{"compound": "CrGeO4", "space_group": "I4_1md, tetragonal", "method": "HSE06", "theoretical minimum direct band gap [eV]": 1.25, "density [g cm⁻³]": 5.63, "energy relative to competing phases [meV/atom]": 51}
{"compound": "Ga2SiTe", "space_group": "I-42d, tetragonal", "method": "r2SCANh", "theoretical minimum direct band gap [eV]": 1.66, "theoretical energy gap including spin-orbit interaction [eV]": 1.37, "density [g cm⁻³]": 4.77, "energy relative to competing phases [meV/atom]": 22}
{"compound": "Ca4O9Ta2", "space_group": "P-3c1, trigonal", "method": "HSE06", "theoretical minimum direct band gap [eV]": 6.28, "theoretical energy gap including spin-orbit interaction [eV]": 6.24}
{"compound": "CaN10Si7", "space_group": "Pc, monoclinic", "method": "HSE06", "theoretical minimum direct band gap [eV]": 5.23}
{"compound": "lithium boron nitride", "space_group": "P4_2/mnm, tetragonal", "method": "HSE06", "theoretical minimum direct band gap [eV]": 5.25, "density [g cm⁻³]": 1.79, "energy relative to competing phases [meV/atom]": -169, "lab value": "Li3BN2 (α, tetragonal, P42212): density = 1.747 g/cm³ (calculated from X-ray cell)"}
{"compound": "Ga2O7Si2", "space_group": "P2_1/c, monoclinic", "method": "r2SCAN0", "theoretical minimum direct band gap [eV]": 7.23, "density [g cm⁻³]": 4.32, "energy relative to competing phases [meV/atom]": 30}
{"compound": "GaLaO5Sr2", "space_group": "Fmmm, orthorhombic", "method": "HSE06", "theoretical minimum direct band gap [eV]": 5.06}
{"compound": "BeCdS2", "space_group": "I-42d, tetragonal", "method": "HSE06", "theoretical minimum direct band gap [eV]": 3.56, "theoretical energy gap including spin-orbit interaction [eV]": 3.55}
{"compound": "AlCuSSe", "space_group": "Cc, monoclinic", "method": "HSE06", "theoretical minimum direct band gap [eV]": 2.68, "theoretical energy gap including spin-orbit interaction [eV]": 2.67, "density [g cm⁻³]": 4.14, "energy relative to competing phases [meV/atom]": 6}
{"compound": "monoclinic rubidium tantalate", "method": "HSE06", "theoretical minimum direct band gap [eV]": 5.27, "theoretical energy gap including spin-orbit interaction [eV]": 5.14}
{"compound": "cadmium diarsenide", "space_group": "I4_122, tetragonal", "method": "HSE06", "theoretical minimum direct band gap [eV]": 1.49, "theoretical energy gap including spin-orbit interaction [eV]": 0.92, "lab value": "band gap = 1.0 eV (approximate value, crystalline)"}
{"compound": "barium copper sulfur fluoride", "space_group": "P4/nmm, tetragonal", "method": "HSE06", "theoretical minimum direct band gap [eV]": 2.76, "theoretical energy gap including spin-orbit interaction [eV]": 2.76, "lab value": "band gap = 3.2 eV (298 K, bulk sample, undoped)"}